Simulation summary

formula; symmetry; case; theory; result
zirconium silver carbide (Zr2AgC); No. 194; +1% biaxial strain in the (0001) plane; GGA-PBE; DOS within ~0.2 eV of E_F 0.880 states/eV per atom
MoSbBr; No. 187; -; LDA; DOS within ~0.2 eV of E_F 1.107 states/eV per atom
Ti4Rh5Ni intermetallic; No. 123; -; GGA-PBEsol; "DOS within ~0.2 eV of E_F 0.988 states/eV per atom; spin polarization near the Fermi level -7.20 %"
millerite (NiS); R3m; +2% biaxial strain in the (0001) plane, other dimensions held; RPBE; DOS within ~0.2 eV of E_F 0.505 states/eV per atom